DFT results

According to HSE06, MgZnGa (F-43m) has a formation energy of -0.04 eV/atom.
At the PET-OMat-S (machine-learned potential) level, RbLiZnS2 (C2/c) shows a formation energy of -1.11 eV/atom.
At the SevenNet-l3i5 (machine-learned potential) level, ZnAlAsO (Pca21) shows a formation energy of -0.90 eV/atom.
At the HSE06 level, FePt2Sb (I4/mmm) (remark: doubtful: it relaxed to a cell whose proportions differ from the given one's by over 8%) shows a formation energy of -0.33 eV/atom.
At the r²SCAN level, VCo3S4 (P-43m) shows a formation energy of -0.55 eV/atom.
At the r²SCAN+D3(BJ) level, Mg2CdZn2O5 (Imm2) shows a formation energy of -2.03 eV/atom.
According to r²SCAN, Ba2SrMg (F-43m) has a formation energy of 0.04 eV/atom.
At the r²SCAN level, LaPd4Au (Cmmm) shows a formation energy of -0.65 eV/atom.